Computed values

AgZn2AlO4 (space group I-42m, no. 121) | DFT-r2SCAN (remark: signs depend on the cell's orientation) | Pockels tensor component r63 (electronic part) -4.87 pm/V | Pockels tensor component r41 (electronic part) -5.05 pm/V
BaBi6O4(PO4)4 (space group P-1) | DFT-r2SCAN | ω_LO,max 1115 1/cm
YSc3S6 (space group P21/m), at 600 K | DFT-r2SCAN | frequency at which the normalised accumulated lattice thermal conductivity for 100 nm crystallites reaches 50% 82 1/cm | frequency at which the normalised accumulated lattice thermal conductivity for 100 nm crystallites reaches 90% 223 1/cm
Ca3Sc2(SeO3)6 (space group R-3c, no. 167), 600 K | DFT-r2SCAN | cubic force at classical thermal amplitudes (% of harmonic) 22 | Γ_4ph as a percentage of Γ_total for heat-carrying phonons 12 | percentage of κ_lat carried by phonon coherences 50
Li4NCl (space group R-3m, no. 166), holes | r2SCAN + SOC | maximum PF/τ at 300 K 17 ×10¹⁰ W/(m K² s) | maximum PF/τ at 600 K 33 ×10¹⁰ W/(m K² s) | maximum PF/τ at 900 K 47 ×10¹⁰ W/(m K² s)
YOF (space group Pnma, no. 62), electron transport | r2SCAN + SOC | maximum PF/τ at 300 K 26 ×10¹⁰ W/(m K² s) | maximum PF/τ at 600 K 42 ×10¹⁰ W/(m K² s) | maximum PF/τ at 900 K 49 ×10¹⁰ W/(m K² s)
FrLaF4 (space group Pnma, no. 62) | DFT-r2SCAN | E_hull 0.0 meV per atom | density 6.47 g/cm3 | formation energy with SOC -3.945 eV atom⁻¹
LaOSe (space group Cmce), holes | r2SCAN + SOC (remark: The undoped crystal's own electrons and holes change the coefficient by 10 μV/K or more up to 10¹⁹ per cm³ at 900 K, and the second set's often at heavier doping and lower temperature too. Those values hang on the gap, and on giving electrons and holes the same relaxation time. r2SCAN usually makes a gap too narrow. HSE06 gives these bands a gap of 1.38 eV) | thermoelectric power (TEP) at 600 K with doping of 1e+18 per cubic centimetre 581 uV/K | thermoelectric power (TEP) at 600 K with doping of 1e+19 per cubic centimetre 386 uV/K | thermoelectric power (TEP) at 600 K with doping of 1e+20 per cubic centimetre 189 uV/K | thermoelectric power (TEP) at 600 K with doping of 1e+21 per cubic centimetre 34 uV/K
LiAuF6 (space group R-3, no. 148), electron transport | HSE06 + SOC (remark: The electrons are so heavy that they may hop rather than move in bands, which the calculation assumes) | thermoelectric power (TEP) at 300 K with doping of 1e+18 per cubic centimetre -850 uV/K | thermoelectric power (TEP) at 300 K with doping of 1e+19 per cubic centimetre -651 uV/K | thermoelectric power (TEP) at 300 K with doping of 1e+20 per cubic centimetre -453 uV/K | thermoelectric power (TEP) at 300 K with doping of 1e+21 per cubic centimetre -253 uV/K
perovskite BaZrS3 (space group Pnma, no. 62) | r2SCAN+rVV10 | mean Ba on-site force constant 60 N/m | mean Zr on-site force constant 162 N/m | mean S on-site force constant 103 N/m
HfSnSe3 (space group Pnma) | r2SCAN and r2SCAN+rVV10 | static dielectric constant κ 21.0
CeScS3 (space group Pnma, no. 62), 300 K | DFT-r2SCAN | κ_L along a 2.6 W/mK | b-axis lattice thermal conductivity 2.2 W/mK | lattice thermal conductivity along [001] 2.0 W/mK
CsLi2(OH)3 (space group P21/m, no. 11) | DFT-r2SCAN | specific heat at constant volume at 298 K 0.752 J/(g K)
12R-Ba4ZrRu3O12 | DFT-r2SCAN | slope of ω(P) for the highest-energy phonon 8.8 cm-1/GPa | γ_i of the highest-frequency mode 1.44 | min. Grüneisen γ (modes ≥ 50 cm-1) 0.18 | elastic bulk modulus 131 GPa
Pt(NO3)2 (space group P21/c, no. 14) | r2SCAN+rVV10 | mean Pt on-site force constant 444 N/m | mean N on-site force constant 891 N/m | mean O on-site force constant 408 N/m
YScO2(O2) (space group Cm, no. 8), 600 K | DFT-r2SCAN | a-axis κ_ph within one 100 nm crystallite 5.3 W/mK | b-axis lattice thermal conductivity of a single 100 nm grain 4.5 W/mK | κ_L along c in a single 100 nm grain 4.0 W/mK
PdGeSeS2 (space group C2/m, no. 12), holes | r2SCAN + SOC (remark: The undoped crystal's own electrons and holes change the coefficient by 10 μV/K or more up to 10¹⁸ per cm³ at 900 K, and the second set's often at heavier doping and lower temperature too. Those values hang on the gap, and on giving electrons and holes the same relaxation time. r2SCAN usually makes a gap too narrow. HSE06 gives these bands a gap of 2.03 eV) | thermoelectric power (TEP) at 900 K with doping of 1e+18 per cubic centimetre 680 uV/K | thermoelectric power (TEP) at 900 K with doping of 1e+19 per cubic centimetre 510 uV/K | thermoelectric power (TEP) at 900 K with doping of 1e+20 per cubic centimetre 317 uV/K | thermoelectric power (TEP) at 900 K with doping of 1e+21 per cubic centimetre 155 uV/K
NbV3O10 (space group P-4m2, no. 115) | DFT-r2SCAN | refractive index for light polarized perpendicular to the c axis 2.489 | refractive index n_c (E ∥ c) 1.858
KLiSe (space group P4/nmm, no. 129) | DFT-r2SCAN | F_vib(50 K) 32 meV per atom | F_vib(100 K) 28 meV per atom | F_vib(200 K) 8 meV per atom | F_vib(298 K) -22 meV per atom | F_vib(600 K) -157 meV per atom | F_vib(1000 K) -395 meV per atom
GeSeS (space group P21/c, no. 14) | r2SCAN and r2SCAN+rVV10 | ε_inf 5.71 | ionic dielectric constant 1.65 | refractive index 2.39 | linear birefringence 0.202 | R (below E_g) 0.168 | clamped-ion polarisability 11.3 Å³ per formula unit
Ge(PO4)F (space group Pnma, no. 62) | DFT-r2SCAN | rms vibrational amplitude of germanium along a single axis at T = 298 K 0.061 angstrom | rms vibrational amplitude of phosphorus along a single axis at T = 298 K 0.060 angstrom | rms vibrational amplitude of oxygen along a single axis at T = 298 K 0.087 angstrom | rms vibrational amplitude of fluorine along a single axis at T = 298 K 0.089 angstrom
Sr2Ca(BO3)2 (space group C2/m, no. 12) | DFT-r2SCAN | Sr rms displacement from equilibrium along a, ⟨u_a²⟩^(1/2), at 298 K 0.075 angstrom | Sr rms displacement from equilibrium along b, ⟨u_b²⟩^(1/2), at 298 K 0.094 angstrom | u_rms of Sr along c at 298 K 0.094 angstrom | Ca rms displacement from equilibrium along a, ⟨u_a²⟩^(1/2), at 298 K 0.076 angstrom | Ca rms displacement from equilibrium along b, ⟨u_b²⟩^(1/2), at 298 K 0.076 angstrom | u_rms of Ca along c at 298 K 0.079 angstrom
YAB (YAl3(BO3)4) (space group R32) | DFT-r2SCAN (remark: signs depend on the cell's orientation) | ionic contribution to the Pockels coefficient r11 0.68 pm/V | ionic contribution to the Pockels coefficient r41 0.12 pm/V
YbGa4 (space group C2/m, no. 12) | DFT-r2SCAN | Yb rms displacement from equilibrium along a, ⟨u_a²⟩^(1/2), at 298 K 0.127 angstrom | Yb rms displacement from equilibrium along b, ⟨u_b²⟩^(1/2), at 298 K 0.128 angstrom | u_rms of Yb along c at 298 K 0.131 angstrom | Ga rms displacement from equilibrium along a, ⟨u_a²⟩^(1/2), at 298 K 0.125 angstrom | Ga rms displacement from equilibrium along b, ⟨u_b²⟩^(1/2), at 298 K 0.122 angstrom | u_rms of Ga along c at 298 K 0.108 angstrom